HSE06 run on Hg2Mo2O7 (P-1, no. 2), W substituting for Mo (WMo) (site 1 of 2), 1 of 8 replaced (remark: doubtful: it includes the strain energy of another functional's geometry) finished: substitution energy E_sub = -0.63 eV
r2SCAN run on SrMgCu2Zn2 (P-3m1, no. 164), (11-20)-oriented surface, film 6.4 angstroms in thickness finished: ⟨dNN⟩ = 2.635 Å, z_max − z_min of the slab's atomic positions = 4.301 Å, minimum nearest-neighbour distance = 2.421 Å
HSE06 run on Fe2Pt2Ni5, (100) slab, ≈12-Å-thick layer, indices in the ordered crystal's lattice basis finished: calculated band gap = 0.00 eV
PET-MAD-S 1.6 (machine-learned potential) run on Nb3MoCN2 (Immm), (100) surface, 4.4 Å film finished: surface energy σ = 1.61 J/m^2
PBEsol run on Ru5Ir (P-62m, no. 189), (10-10)-oriented surface, film 8.1 angstroms in thickness finished: surface energy σ = 3.88 J/m^2
r2SCAN run on La3NiAl5 (P31m), neutral Al vacancy (6-fold site), 27-atom cell finished: density of states within about 0.4 eV of the Fermi energy = 0.615 states/eV per atom
HSE06 run on cubic perovskite BaFeO3, Ni substituting for Fe (NiFe), 1 of 7 replaced finished: net spin magnetic moment per cell = 24 Bohr magnetons
HSE06 run on Nb2VCr (Cmmm) finished: cell volume per atom = 15.0 Å^3/atom
r²SCAN+D3(BJ) run on Zr5P2Se4 (C2/m, no. 12), Pb substituting for Zr (PbZr) (site 1 of 3), 1 of 15 replaced finished: substitution energy E_sub = 3.47 eV
HSE06 run on Ba3P2O8 (R-3m), Sc substituting for Ba (6-fold site), 16.7% Sc (remark: doubtful: the cells may differ in a second way, such as a distortion that only some of them made, so their differences needn't come from the stated change) finished: calculated largest spacing between adjacent energy levels near the Fermi level = 4.662 eV, calculated energy of the lowest unoccupied state relative to the highest occupied state = 2.291 eV, maximum local spin moment = 0.692 Bohr magnetons
r2SCAN run on Pd5In6 (C2/m, no. 12), Ag substituting for Pd (AgPd) (site 3 of 3), 1 of 15 replaced finished: density of states within about 0.4 eV of the Fermi energy = 0.309 states/eV per atom
LDA run on RuPdAs (F-43m, no. 216) (remark: doubtful: it includes the strain energy of another functional's geometry) finished: E_f = -0.18 eV per atom
HSE06 run on YSc2In3N6 (Pmm2), neutral In vacancy (site 3 of 3), 24-atom cell finished: calculated largest spacing between adjacent energy levels near the Fermi level = 1.532 eV, calculated energy of the lowest unoccupied state relative to the highest occupied state = 0.000 eV, net spin magnetic moment per cell = 3 Bohr magnetons, maximum local spin moment = 0.467 Bohr magnetons
r2SCAN run on V5Pd (C2/m, no. 12) finished: lattice parameter a = 4.376 Å, cell length b = 12.27 Å, lattice constant c = 3.001 Å
BEEF-vdW run on LuAu4 (I4/m) finished: density of states within about 0.4 eV of the Fermi energy = 0.268 states/eV per atom
HSE06 run on Rb2CdSnCl6 (R-3, no. 148) finished: calculated smallest valence-to-conduction band gap at the same k-point = 3.600 eV
PBEsol run on Ta2CrC3 (P-3m1, no. 164), neutral vacancy on the Cr sublattice (VCr), 48-atom supercell, elemental reference states finished: defect formation enthalpy ΔHf = 3.45 eV
HSE06 run on InGaZnO4 (R3m), Ir substituting for Ga, 1 in 4 finished: calculated energy of the lowest unoccupied state relative to the highest occupied state = 1.520 eV, net spin magnetic moment per cell = 2 Bohr magnetons
HSE06 run on HfZrO (P21/c), Ti substituting for Zr, 1 in 8 finished: density of states within about 0.4 eV of the Fermi energy = 0.243 states/eV per atom
r2SCAN run on CuAu-ordered CuInS2 (P-4m2), Fe substituting for In, 1 in 8 finished: substitution energy E_sub = 0.61 eV
LDA run on Tl2ZrBr6 (C2/m, no. 12), (001)-oriented surface, film 12.2 angstroms in thickness finished: ionization potential = 6.56 eV
PBEsol run on Sn6Ge5Si (P3m1, no. 156), Sb substituting for Sn (SbSn) (site 4 of 6), 1 of 24 replaced finished: substitution energy E_sub = 0.20 eV
HSE06 run on NaCuBrI (P3m1, no. 156), (11-20)-oriented surface, film 4.3 angstroms in thickness finished: calculated smallest valence-to-conduction band gap at the same k-point = 3.755 eV
PBEsol run on NdY3S6 (P21/m), (010) surface, 3.9 Å film finished: ionization potential = 5.29 eV